Task: estimate the rev-vdW-DF2 result for the band of the Si-O stretch of OH bonded to Hf and Si (one mode per cell) at the reacting site after the step O-Hf(OMe)3* + H2S → O-Hf(OMe)2(SH)* + MeOH (earlier: Hf(OMe)4 monomer binds at O-H and loses OMe as MeOH) on α-cristobalite SiO₂(101) surface with 4.9 single silanol groups per nm² (1.6 nm² supercell) (remark: the product may have lower forms).
Answer: d_avg of the bonds involved in the stretching mode 1.685 Å

Task: estimate the r2SCAN+rVV10 result for the band of the Si-N stretch of NH2 bonded to Hf and Si (the higher in wavenumber of 2 such; 3 modes per cell) at the reacting site after the step N-H* + HfBr4 → N-HfBr3* + HBr on β-Si₃N₄(0001) surface terminated with 6.0 NH₂ and 6.0 NH per nm² (1.5 nm² supercell) (remark: such values missed their lab check in r2SCAN+rVV10; the product may have lower forms).
Answer: harmonic wave number of the lowest-energy mode in the band 786 cm-1, ν̃_harm of the band's highest-wavenumber component 840 cm-1, ω_harm for an E-field along the surface normal 828 cm-1 and harmonic IR band position for light polarized parallel to the surface 814 cm-1

Task: estimate the rev-vdW-DF2 result for the reaction Ni(Me-amd)2(g) + 8 N2O(g) → Ni(s) + 4 CO2(g) + 4 HCN(g) + 7 H2(g) + 8 N2(g) (Me-amd: N,N'-dimethylacetamidinate) (remark: this method missed its lab check, putting depositions too far uphill).
Answer: reaction energy without zero-point or thermal corrections -11.28 eV, Gibbs free energy of reaction at 200 °C and 1 bar partial pressure of each gas -22.50 eV, Gibbs free energy of reaction at 300 °C and 1 bar partial pressure of each gas -24.42 eV and Gibbs free energy of reaction at 400 °C and 1 bar partial pressure of each gas -26.36 eV

Q: What does RPBE//r2SCAN+rVV10 give for the ligand transfer O* + Hacnac → O-H* + acnac* (acnac = 4-iminopent-2-en-2-olate), which hands acnac to a top Hf atom (originally bonded to 6 O) on clean monoclinic HfO₂(-111) surface (surface unit cell of 1.31 nm²) (remark: not checked against measurements; the barrier may be largely the molecule's release from another site)?
A: The activation barrier relative to the adsorbed state is 0.52 eV, the ETS relative to the separated reactants is 0.15 eV and the reverse activation barrier, Ea,rev is 0.31 eV.

Task: estimate the RPBE result for a periodically ordered alloy containing 1 Be_Ru per 16 Ru lattice sites in Ru (elemental ruthenium) (P6₃/mmc) (neutral Ru₁₅Be supercell, space group P-6m2).
Answer: mean lattice parameter ⟨a⟩ (host-cell basis) 2.725 Å and mean cell parameter c, normalised to the host cell 4.284 Å

Q: What does r2SCAN with semicore states give for a Ga atom (bonded to 4 O at 1.82 to 1.89 Å) in amorphous In-Ga-Zn oxide (In:Ga:Zn = 2:3:1) (defect-free, quenched sample 4) (remark: such values missed their lab check; a learned potential made the glass)?
A: The ⁷¹Ga NMR quadrupolar coupling parameter C_Q is 14.2 MHz.

Task: estimate the r2SCAN ΔSCF on r2SCAN+rVV10 geometries result for a surface As atom (bonded to 3 Ga, and to Ti of the adsorbate; 0.3 Å below the adsorbate-free surface's top heavy atom) beside the adsorbed product of the step TiCl4 → TiCl3* + Cl* on bare GaAs(110) (coverage 0.74 per nm²) (remark: its lab check passed, but had no case like this; its calibration, in a metal, may not carry over; the product may have lower forms).
Answer: EB(As 3d5/2) (adsorbate-free surface E_vac = 0, calibrated to one experimental line) 45.94 eV

Q: What does DFT-r2SCAN give for TiSi2 (P6222) (C40 structure, in tension along [2-1-10], other stresses relaxed)?
A: The frequency of the softest non-translational phonon mode in a small supercell under 12.5% tensile strain (negative values denote imaginary modes) is 1.57 THz.

Q: What does HSE06 on r2SCAN+rVV10 geometries give for a slab model of the orthorhombic Pca21 ZrO₂ (010) surface (free-standing, 2 cation layers) (top and bottom surfaces each losing 2 O per 27 Å² cell and gaining 2 F per O lost, polar direction c) (remark: not checked against measurements; it may have no barrier to the lower form; only metastable)?
A: The specific surface energy (mean of both faces, relative to the crystal and free HF and H2O at 0 K) is -0.92 J/m² and the energy measured from bulk monoclinic (P21/c) and reservoirs of free HF and H₂O at 0 K is -708.8 meV per cation.

Task: estimate the r2SCAN+rVV10 result for an M-phase (P21/c) Hf₀.₅Zr₀.₅O₂ (-111) film with 6 layers of metal ions and vacuum on both sides (Hf and Zr in alternate planes, bare, doped with 1 Ta for Hf and 1 N for O per 44 Å² cell, dopants in the second cation layer) (remark: this method missed its lab check).
Answer: dopant segregation energy referenced to the mid-film site, negative when segregation is favored -0.188 eV per Ta

Q: What does TASK give for interstitial C near the interface of Al2O3 on 4H-SiC(0001) (5.4 Å into the 4H-SiC from interface 2, the C face, (000-1), of 4H-SiC against Al2O3, bonded to 1 C + 2 Si at charge +2, bonded to 4 Si at charge -2) (remark: one site in one model; shallow levels aren't counted; the defect moves or rebonds away from this site; its depth differs with its charge)?
A: The favoured charge state with the Fermi energy at the 4H-SiC VBM is 2 e and the stable charge state at the CBM of 4H-SiC is -2 e.

Task: estimate the DD-r2SCAN result for C_Si-Mg_Si in 4H-carborundum (most stable geometry for each charge state) (remark: not checked against measurements).
Answer: defect relaxation volume in charge state -2 at EF = E_VBM -1.8 Å3, trace of the relaxation volume tensor for q = -2, EF at the CBM -2.7 Å3, ∂E^f/∂ε_biax, (001) plane, tensile ε > 0, q = -2, EF = VBM 85 meV/%, strain derivative of the defect formation energy for uniaxial stress along [100] (tensile strain positive), charge state -2, EF at the VBM, minimum over defect orientations 7 meV/% and strain coefficient of the formation energy (tension positive) for uniaxial loading along [100] with free lateral relaxation, most positive over orientations, charge -2, Fermi level at EV 52 meV/%